Simulation summary

According to SevenNet-l3i5 (machine-learned potential), Mg2YBiO6 (space group R3) has a shear modulus (Hill average) of 62.92 GPa, a Young's modulus (Hill average) of 160.9 GPa, an elastic constant C11 of 217.3 GPa, an elastic constant C12 of 95.88 GPa, an elastic constant C13 of 73.73 GPa and an elastic constant C33 of 180.1 GPa. At the GFN1-xTB (tight binding) level, In4NPAs2 (space group P3m1) shows a shear modulus (Hill average) of 11.12 GPa, a Young's modulus (Hill average) of 31.33 GPa, an elastic constant C11 of 78.66 GPa, an elastic constant C12 of 46.30 GPa, an elastic constant C13 of 40.57 GPa and an elastic constant C33 of 102.3 GPa. According to PBEsol, Sr3GeH2 (space group Cmcm) (remark: doubtful: the gap is so narrow that the bands may be inverted) has an electron effective mass of 0.14 m_e. At the PBEsol level, CoAgAu5 (space group R3m) (spins alternating (11-20) planes) shows a density of states within about 0.4 eV of the Fermi level of 0.696 states/eV per atom, a largest spin moment on one atom of 1.690 μB and an energy relative to the ferromagnetic start of 166.5 meV per Co atom. According to PBEsol, Ti2TaC (space group P63/mmc) (at 15 GPa) has a volume of 12.9 Å³/atom. According to AM05, FeCoGa (space group I4mm) has a density of states within about 0.2 eV of the Fermi level of 0.725 states/eV per atom, a mean Fermi velocity of 3.281 10⁵ m/s, a spin polarisation near the Fermi level of -37.57 % and a largest spin moment on one atom of 2.242 μB. According to LAK, Ba3ZrTi2O9 (space group Amm2) (-0.5% biaxial strain in the (001) plane) has an electron effective mass of 0.73 m_e. At the PBE0 level, Pb2Bi2S5 (space group P3m1) (P3m1 order with 36% unlike pairs) (remark: doubtful: it includes the strain energy of another functional's geometry) shows an energy relative to the P-3m1 order with 29% unlike pairs of 25.52 meV/atom. According to LDA, V5RuSi2 (space group P-4m2) (remark: doubtful: it includes the strain energy of another functional's geometry) has a formation energy of -0.62 eV/atom. According to rVV10, C18H12As4 (space group P-1) (remark: doubtful: the cells may differ in a second way, such as a distortion that only some of them made, so their differences needn't come from the stated change) has a formation energy of 0.17 eV/atom. At the r2SCAN+rVV10 level, WS3 (space group P-421m) shows a density of states within about 0.4 eV of the Fermi level of 0.548 states/eV per atom. At the LDA level, BaPb2Te3 (space group P-3m1) (+1% biaxial strain in the (0001) plane, other dimensions held) shows an onset of strong absorption (10 per μm) of 1.744 eV, a reflectance at 589 nm of 53.76 %, a refractive index at 589 nm of 5.830, an extinction coefficient at 589 nm of 1.947, a refractive index at 193 nm of 1.415 and an extinction coefficient at 193 nm of 1.244. According to r2SCAN+D3(BJ), Sn3S2Te4 (space group P3m1) (on the lattice of Zr3S2Te4) has a density of states within about 0.2 eV of the Fermi level of 0.284 states/eV per atom. According to MACE-MPA-0 (machine-learned potential), MnPt7 (space group I4/mmm) has a volume of 15.4 Å³/atom. At the SevenNet-0 (machine-learned potential) level, CrB2 (space group R-3m) (+2.4% biaxial strain in the (10-10) plane, other dimensions held) shows an energy relative to the unstrained cell of 15.59 meV/atom and a mean in-plane stress, positive in tension of 12.66 GPa. According to LDA, YZrSbO6 (space group P-31c) has an electron effective mass of 0.63 m_e. According to r2SCAN, CoNi3Si8 (space group Cmmm) (+0.75% biaxial strain in the (010) plane) has a longest distance from Co to its first shell of neighbours of 2.304 Å and a strain normal to the (010) plane of -0.863 %. According to r2SCAN, La4Ni4Ge2AsP (space group Imm2) (+2.4% uniaxial strain along [010], other dimensions held) has a density of states within about 0.4 eV of the Fermi level of 0.664 states/eV per atom, an energy relative to the unstrained cell of 4.850 meV/atom and a uniaxial stress, positive in tension of 3.200 GPa. At the HSEsol level, FePd5Sb (space group P4/mmm) (-2.25% uniaxial strain along [110]) shows a magnetic moment of 0.00 μB/atom. At the PBEsol level, Y8CoAg2 (space group C2/m) (-0.75% uniaxial strain along [001]) shows a volume of 25.4 Å³/atom. At the LAK level, Ca5Au4Pb (space group P4/mmm) (remark: doubtful: it includes the strain energy of another functional's geometry) shows a formation energy of -0.78 eV/atom. According to PBEsol, Ba3Al2In4 (space group C2/m) has a density of states within about 0.2 eV of the Fermi level of 0.518 states/eV per atom. At the r2SCAN level, CoNiAl3 (space group Imm2) (+0.5% biaxial strain in the (100) plane) shows a lattice constant a of 2.752 Å, a lattice constant b of 3.669 Å, a lattice constant c of 12.83 Å, a density of 5.090 g/cm³, a mean distance to the nearest neighbour of 2.406 Å and a shortest distance from Co to its first shell of neighbours of 2.400 Å. According to r2SCAN, AgCu2GaTe4 (space group I-42m) (-1% biaxial strain in the (001) plane) has a lattice constant a of 6.038 Å, a lattice constant c of 12.02 Å, a density of 6.175 g/cm³, a mean distance to the nearest neighbour of 2.580 Å, a shortest distance from Te to its first shell of neighbours of 2.548 Å and a longest distance from Te to its first shell of neighbours of 2.723 Å.